DFT results

With r2SCAN+rVV10 on rescaled r2SCAN geometries, we obtain for argon trapped by the silicon vacancy in orthorhombic zirconium disilicide (ZrSi2) (space group No. 63) (lowest-energy Si site) (remark: not checked against measurements; includes the vacancy's move to another kind of site) a log10 of the vacancy concentration per host atom required to trap 50% of the Ar at 100 °C of -50.5, a log10 of the vacancy concentration per host atom required to trap 50% of the Ar at 400 °C of -28.2 and a log10 of the vacancy concentration per host atom required to trap 50% of the Ar at 800 °C of -17.8.

Calculations on a Ga atom (with a share of the trapped electrons; neighbours O at 1.93, 1.95 and 2.14 Å; H at 1.80 Å; nearest metal Ga at 2.47 Å; 1.28 Å from the defect) at an O vacancy holding one H (charge -1; as H on metal; the missing O was bonded to 2 Ga and 1 Zn; nearest metals Ga at 1.3 Å, Ga at 1.7 Å, Zn at 2.1 Å, Ga at 3.0 Å and Ga at 3.5 Å) in amorphous oxide with a metal composition of In:Ga:Zn = 1:4:1 with DFT-r2SCAN (remark: a learned potential made the glass; metals trap two of the electrons, and in HSE06 such forms are almost never as stable as charge +1) yield a number of s electrons gained within the atom's sphere on introducing the defect of 0.09.

Calculations on interstitial Pt (Pt_i) in zinc-blende cadmium sulphide (growth conditions chosen to minimise the dopant's formation energy, Pt chemical potential -0.14 eV referenced to the element) with r2SCAN with HSE06 band edges (remark: a lower state may be missing; not checked against measurements) yield an energy of formation for net charge +2 with the electron chemical potential at the VBM of 0.59 eV, an energy of formation for net charge +1 with the electron chemical potential at the VBM of 0.94 eV, an energy of formation for net charge 0 with the electron chemical potential at the VBM of 1.84 eV and a defect formation energy at mid-gap of 1.84 eV.

With RPBE-D3//r2SCAN+rVV10, we obtain for ZrCp(NMe2)3 adsorbed on Si0.5Ge0.5(100), with OH on each dimer's Si and H on its Ge, on alternate sides of the row (coverage 0.82 per nm², reacted: ZrC11H24N3 (with H from the surface, on O)) (remark: not checked against measurements; one random arrangement of the alloy; other products may be lower) a reactive adsorption energy from the gas (negative if exothermic) of -2.01 eV.

Calculations on an In atom (bonded to 5 O; to 6 O without the defect; 3.88 Å from the defect) at interstitial H (charge +1; as a hydroxyl; nearest metals Zn at 2.5 Å, Zn at 2.5 Å, Zn at 2.7 Å, Zn at 2.7 Å and In at 2.8 Å) in In-Zn-O in the amorphous phase (In:Zn at. ratio 1:2) with DFT-r2SCAN (remark: such values missed their lab check, which had only other elements; a learned potential made the glass) yield a ¹¹⁵In C_Q of 218 MHz and a quadrupole asymmetry parameter η of 0.27.

Calculations on the reaction HCHO* → HCO* + H* on Si-terminated HfSi(210) (axes b < c < a) with harmonic transition-state theory on optB88-vdW//rev-vdW-DF2 (remark: the same calculation in rev-vdW-DF2 missed its lab check on barriers) yield a log10(k1/s⁻¹), forward step, T = 200 °C of 6.2, a log10(k1/s⁻¹), forward step, T = 300 °C of 7.5, a log10(k1/s⁻¹), forward step, T = 400 °C of 8.4, a log10 of the site-normalized backward rate constant in s⁻¹ at unit coverages, 300 °C of 8.4 and a log10 of the reactive sticking coefficient at 300 °C of 0.0.

Calculations on a surface O atom (bonded to H and 3 La; donating an H bond to Br; 0.4 Å above the adsorbate-free surface's top heavy atom) beside reacted HBr (split into Br (on La) and H (on O)) on bare hexagonal La2O3(0001) (coverage 0.83 per nm²) with HSE06 ΔSCF on r2SCAN+rVV10 geometries (remark: its lab check passed, but had no case like this; other products may be lower; a little less sure, as it converged slowly) yield a binding energy Eb of the oxygen 1s level with respect to the vacuum level of the surface without adsorbates (calibrated to one measured line) of 535.67 eV.

Calculations on Si on As's site next to Si on As's site in zinc-blende GaAs (space group F-43m) (charge -1, spin 1/2, about C2v symmetry, nucleus: As with 4 Ga at 2.45 to 2.46 Å, 4.01 Å from the atom with the most spin, mean of 2 alike) with r2SCAN on HSE06 geometries (remark: probably depends on the cell's size; rough, as it's sensitive to the k-mesh; the isotropic part lacks core polarization; in a test radical the isotropic part was over 25% off the all-electron value) yield a ⁷⁵As isotropic hyperfine coupling constant a_iso of -1.88 MHz and a ⁷⁵As dipolar hyperfine coupling A_dip (A∥ = A_iso + 2A_dip) of 6.37 MHz.

With DFT-r2SCAN, we obtain for manganese at the coincidence-lattice interface between Rh(111) and the N-terminated (000-1) face of wurtzite-structure AlN (interfacial solute density of one atom per 0.75 nm², 4:3 surface cells in coincidence at 30°, AlN side strained by -0.1% and -0.1%) (remark: not checked against measurements; an idealized interface, with no sites tried inside the AlN) a free-surface segregation energy of a substitutional solute in rhodium, segregated to the Rh fracture surface (negative if bound) of -0.30 eV.

With DFT-HSE06, we obtain for a dangling-bond center P2O≡In• near the interface between HfO2 and an In-terminated InP(001) substrate (1.0 Å into the InP from interface 2, the lower cation-terminated (001) face of InP against HfO2, Fermi level at the VBM of InP, against H2 molecules) (remark: one site in one model; the carrier is trapped on other atoms nearby; a charge may be bound only by the small cell; not checked against measurements) an E^f (q = 0), H-passivated site as reference of 0.13 eV.

Calculations on an ordered monolayer of the alkyne C12H5F17 (R-C≡CH → RCC* + ½ H2, R = 1H,1H,2H,2H-perfluorodecyl) on clean tantalum (110) surface with rev-vdW-DF2 (remark: not checked against measurements; a small difference, which magnifies errors) yield a differential reaction energy per molecule from 2.61 to 3.26 molecules/nm² (negative = favorable) of -4.9 eV and a differential reaction energy per molecule from 3.26 to 3.72 molecules/nm² (negative = favorable) of -4.1 eV.

Calculations on an In atom (with a share of the trapped electrons; neighbours O at 2.08, 2.11 and 2.27 Å; nearest metal Ga at 2.65 Å; 1.47 Å from the defect) at an O vacancy with one H 3.3 Å away (charge -1; as H on metal; the missing O was bonded to 1 In and 2 Ga; the metals nearest to the vacant site are In at 1.5 Å, Ga at 1.7 Å, Ga at 2.7 Å, Ga at 3.5 Å and In at 3.7 Å) in In-Ga-O in the amorphous phase (In:Ga at. ratio 1:1) with DFT-r2SCAN (remark: a learned potential made the glass; metals trap two of the electrons, and in HSE06 such forms are almost never as stable as charge +1) yield a number of s electrons gained within the atom's sphere on introducing the defect of 0.19.

With DD-r2SCAN, we obtain for a substitutional Se impurity at the O site (Se_O) in m-zirconium dioxide (oxygen site having 3 zirconium neighbours, mean distance 2.09 Å, excess of spin-up over spin-down worth 0 μB at charge 0 and 1 μB at charge -1) a ΔQ (0/-1) of 1.87 amu^½ Å and a ΔR_max between charge states 0 and -1 of 0.18 angstrom.

With DFT-HSE06, we obtain for a substitutional Au impurity at the Al site (Au_Al) in alpha-aluminum oxide (charge +1, spin 1/2, about C1 symmetry, nucleus: O with 3 Al at 1.90 to 2.08 Å and 1 Au at 2.01 Å, 2.01 Å from the atom with the most spin) a local p-channel spin population (PAW-sphere projection) of 0.027 electrons.

Calculations on a substitutional Rh impurity at the Hf site (Rh_Hf) in o-hafnia (space group No. 29) (μi = μi(pure element) for every species) with DFT-HSE06 (remark: a hybrid suits this metal reservoir poorly; not checked against measurements) yield an energy of formation for net charge +3 with the electron chemical potential at the VBM of 7.29 eV, an energy of formation for net charge +1 with the electron chemical potential at the VBM of 8.82 eV, an energy of formation for net charge 0 with the electron chemical potential at the VBM of 9.89 eV, an energy of formation for net charge -1 with the electron chemical potential at the VBM of 11.82 eV, an energy of formation for net charge -2 with the electron chemical potential at the VBM of 15.48 eV and an energy of formation for net charge -3 with the electron chemical potential at the VBM of 19.86 eV.

Calculations on the band of the twist of NH2 bonded to Hf and Si (one mode per cell) at the reacting site after the step N-H* + HfCl4 → N-HfCl3* + HCl on Si3N4 (amorphous, surface NH2: 4.3 nm⁻², surface NH: 4.3 nm⁻²) (cell covering 1.2 square nanometres) with DFT-PBEsol (remark: such values missed their lab check in r2SCAN+rVV10; one small patch, and a learned potential made the glass; the product may have lower forms) yield a harmonic wavenumber of 893 1/cm.